When gaseous B(OH) (name: hydroxoboron) is calculated with ωB97M-V//ωB97X-D3(BJ), the B 2s share of the orbital emptied by vertical ionization is 69 %, the B 2p share of the orbital emptied by vertical ionization is 20 % and the root-mean-square radius of the orbital emptied by vertical ionization is 1.2 Å.
We ran ωB97M-V//ωB97X-D3(BJ) on gaseous BMe(AsH3) (name: (arsine)(methyl)boron) (remark: a ground state's spin is unsure) and found that its B 2s share of the orbital emptied by vertical ionization is 36 %, its B 2p share of the orbital emptied by vertical ionization is 34 %, its H 1s share of the orbital emptied by vertical ionization is 9 %, its As 4p share of the orbital emptied by vertical ionization is 6 %, its C 2p share of the orbital emptied by vertical ionization is 5 % and its share of the orbital emptied by vertical ionization that lies outside the free atoms' occupied shells is 4 %.
When gaseous BF2(OH2) (name: aquadifluoroboron) is calculated with ωB97M-V//ωB97X-D3(BJ), the B 2s share of the orbital emptied by vertical ionization is 37 %, the B 2p share of the orbital emptied by vertical ionization is 30 %, the F 2p share of the orbital emptied by vertical ionization is 14 %, the O 2p share of the orbital emptied by vertical ionization is 6 %, the share of the orbital emptied by vertical ionization that lies outside the free atoms' occupied shells is 9 % and the root-mean-square radius of the orbital emptied by vertical ionization is 1.4 Å.
We ran ωB97M-V//ωB97X-D3(BJ) on gaseous BF(OH) (name: fluoro(hydroxo)boron) and found that its B 2s share of the orbital emptied by vertical ionization is 42 %, its B 2p share of the orbital emptied by vertical ionization is 28 %, its O 2p share of the orbital emptied by vertical ionization is 12 %, its F 2p share of the orbital emptied by vertical ionization is 8 %, its share of the orbital emptied by vertical ionization that lies outside the free atoms' occupied shells is 10 % and its root-mean-square radius of the orbital emptied by vertical ionization is 1.4 Å.
We ran ωB97M-V//ωB97X-D3(BJ) on gaseous BCl(OMe) (name: chloro(methoxo)boron) and found that its B 2s share of the orbital emptied by vertical ionization is 33 %, its B 2p share of the orbital emptied by vertical ionization is 32 %, its Cl 3p share of the orbital emptied by vertical ionization is 16 %, its O 2p share of the orbital emptied by vertical ionization is 9 %, its share of the orbital emptied by vertical ionization that lies outside the free atoms' occupied shells is 10 % and its root-mean-square radius of the orbital emptied by vertical ionization is 1.5 Å.